Calculated properties

Compound	Symmetry	System	Functional	Magnetic moment of Ag [μB]
cobalt	Fm-3m	solute element Ag at the (111)-oriented free surface, unreconstructed vicinal (332), close-packed B-type steps (triangular microfacet), terrace width 11.3 Å, one Ag per 7.3 Å of step length, Ag adatom at an hcp terrace site	GGA-PBEsol	0.0